DFT results

- Ti3VMo(010) surface in C2/m: r2SCAN meta-GGA surface formation energy 2.15 J/m²
- TlSb in C2/m: rev-vdW-DF2 crystal density 8.48 g/cm³, energy above the convex hull of competing phases 31 meV atom⁻¹, density of states at the Fermi energy 0.37 per eV per atom